## Bi3SnTa3WO16(100) (space group P-1), slab: large
learned potential, on a structure that it relaxed and DFT didn't results
adsorption energy of OH by a learned potential, on a structure that it relaxed and DFT didn't: 1.57 eV

## CaAg6O8 (space group Fm-3m), (111) surface, slab: large
learned potential, on a structure that it relaxed and DFT didn't results
adsorption energy of OH by a learned potential, on a structure that it relaxed and DFT didn't: 1.12 eV
adsorption energy of OOH by a learned potential, on a structure that it relaxed and DFT didn't: 4.31 eV
adsorption energy of NH3 by a learned potential, on a structure that it relaxed and DFT didn't: -0.81 eV

## Pt2Se3(0001) (space group R-3m), slab: large
learned potential, on a structure that it relaxed and DFT didn't results
adsorption energy of OH by a learned potential, on a structure that it relaxed and DFT didn't: 1.96 eV
adsorption energy of CH3 by a learned potential, on a structure that it relaxed and DFT didn't: 1.42 eV
adsorption energy of OH less that of CH3 by a learned potential, on a structure that it relaxed and DFT didn't: 0.55 eV

## Li2Fe3Ni18B6(0001) (space group R-3m)
learned potential, on a structure that it relaxed and DFT didn't results
adsorption energy of OH by a learned potential, on a structure that it relaxed and DFT didn't: -0.83 eV